(110)-oriented NiCuAl2 surface [P4/mmm], 4.1 Å film by DFT (PBE) → density of states N(E) averaged over approximately EF ± 0.2 eV 0.360 states/eV per atom
Ba4HgCdSn2 [R-3m] by r2SCAN+rVV10 → volume 36.9 A^3/atom
HfZr2N3 [I4/mmm], neutral N vacancy (next to 1 Hf and 5 Zr), 30-atom cell, from the pure elements by DFT (PBE) (remark: doubtful: it includes the strain energy of another functional's geometry) → energy of formation 3.12 eV
WSi3C4 [P3m1], aluminum at the silicon position (site 3 of 6), 16.7% Al by DFT (r2SCAN) → density of states N(E) averaged over approximately EF ± 0.4 eV 0.261 states/eV per atom
L10 CuNi, aluminum at the nickel position, 1 in 16 by r2SCAN+rVV10 → substitution energy -1.68 eV
(11-20)-oriented MgGeN2 surface [P3m1], 9.6 Å film by HSE06+D3(BJ) → ionization potential (IP) 5.62 eV
(110)-oriented chalcopyrite CdGeP2 surface [I-42d], 8.1 Å film by DFT (PBE) → electron affinity χ 4.43 eV; vs experiment: CdGeP2 (chalcopyrite, I-42d): electron affinity = 3.98 eV
cristobalite-type AlPO4 [I-4] by PBE+D3(BJ) (remark: doubtful: it includes the strain energy of another functional's geometry) → enthalpy of formation -2.66 eV per atom; vs experiment: AlPO4 (berlinite, P3121): formation enthalpy = -1733.4 kJ/mol (298.15 K)
RuCo [P-3m1] by DFT (PBE) → total magnetic moment per atom 0.72 μB/atom
(001)-oriented CrB-type ScSi surface, 10.9 Å film by DFT (PBE) → computed VBM–CBM gap 0.00 eV; vs experiment: bulk ScSi (Cmcm): band gap = 0 eV (metallic, no gap)
(11-20)-oriented BaSrF4 surface [R-3m], 8.6 Å film by DFT (PBE) → ionization potential (IP) 6.46 eV
Ba2PdO3, (100)-oriented film, about 10 Å thick by DFT (PBE) → work function Φ 2.49 eV
(110)-oriented L10-ordered MnGa surface, 11.3 Å film by MACE-MPA-0 (machine-learned potential) → surface energy 1.28 J/m²
(100)-oriented ThCo2As2 surface [P4/nmm], 8.3 Å film by DFT (PBEsol) → average nearest-neighbor distance 2.411 Å, film thickness (nucleus to nucleus) 6.798 Å, smallest interatomic separation 2.280 Å
galena (PbS) [Fm-3m], (110) surface, 6.4 Å film by PW91 → computed VBM–CBM gap 0.00 eV; vs experiment: bulk PbS (Fm-3m): band gap = 0.4 eV (bulk)
VSe2, Ti substituting for V in a sheet, under +1.6% of biaxial strain in its plane, 1 in 12 by DFT (PBEsol) (remark: not the ground state) → substitution energy -1.23 eV
vacancy-ordered double perovskite Cs2SnCl6 [Fm-3m], (111) surface, 18.6 Å film by HSE06@PBE → computed minimum direct band gap 4.035 eV; vs experiment: bulk Cs2SnCl6 (vacancy-ordered double perovskite, Fm-3m): band gap = 3.9 eV
CdBiS2Cl [Pnma], (001) surface, 12.5 Å film by HSE06@PBE → computed minimum direct band gap 1.898 eV
H2Al2SO3, neutral Al vacancy (4-fold site) in a sheet, 32-atom cell by vdW-DF-C09 (remark: doubtful) → ionization potential (IP) 5.89 eV
(10-10)-oriented MnZnSe2 surface [P-3m1], 6.5 Å film by DFT (PBEsol) → average nearest-neighbor distance 2.600 Å, film thickness (nucleus to nucleus) 5.401 Å, smallest interatomic separation 2.585 Å
Mg2GeSiO6 [R3], iron at the germanium position, 1 in 4 by DFT (PBE) → M_tot per cell 1.999 μ_B, largest on-site spin moment 1.745 μ_B
(100)-oriented C11b Ti2Pd surface, 4.6 Å film by DFT (PBEsol) → surface energy 2.38 J/m²
(11-20)-oriented MoSiC2 surface [P3m1], 9.3 Å film by DFT (r2SCAN) → average nearest-neighbor distance 1.892 Å, film thickness (nucleus to nucleus) 8.043 Å, smallest interatomic separation 1.798 Å
InLiO [P4/mmm] by MACE-MPA-0 (machine-learned potential) → enthalpy of formation -1.23 eV per atom